Calculated properties

With PET-OMat-S (machine-learned potential), we obtain for a germanium-for-gallium substitution in Al2As4BGa in R3m, No. 160 (1 in 4) an energy of substitution of 1.01 eV.

Calculations on HfInZr6 in P-6m2, No. 187 with HSE06 yield a DOS within ~0.4 eV of EF of 0.614 states/eV per atom.